First-principles data

Formula & Symmetry & Functional & Result \\
\hline
TaNS & Pmmn & r²SCAN+D4 & mean atomic volume 17.5 Å^3/atom \\
ZnBeTe2 & Pmc21 & r²SCAN+rVV10 & crystallographic density Dx 5.44 g/cc; cohesive energy (E_coh) 3.12 eV per atom \\
Li3AgBr4 & Pm-3m & r²SCAN+rVV10 & mean atomic volume 21.7 Å^3/atom \\
Ni3CdGaS2 & R-3m & r²SCAN & crystallographic density Dx 6.58 g/cc; cohesive energy (E_coh) 3.85 eV per atom; density of states at the Fermi level 0.213 per eV per atom \\
Tl2PtI6 & Fm-3m & r²SCAN & formation energy from the elements -0.45 eV per atom \\
RuOsGe2Si & Pbcn & r²SCAN+rVV10 & net spin moment 0.00 Bohr magnetons per atom \\
hexagonal MnCoGe & P63/mmc & r²SCAN & theoretical bandgap energy 0.00 eV \\
KPt3Al2 & P6/mmm & GGA-PBEsol & resistivity ρ at 300 K 11.3 micro-ohm cm \\
Lu2PtZn & Fm-3m & phonons alone in r²SCAN, at 300 K & electronic mean free path ℓ at T = 300 K calculated with r²SCAN 7.0 nm \\
TlLu(SO4)2 & P-3 & r²SCAN+rVV10 & net spin moment 0.00 Bohr magnetons per atom \\
Rb2GeBr6 & Fm-3m & HSE & theoretical direct gap Eg^dir 1.74 eV \\
Ra3SnSe3S & Cmc21 & r²SCAN+rVV10 & mean atomic volume 34.1 Å^3/atom \\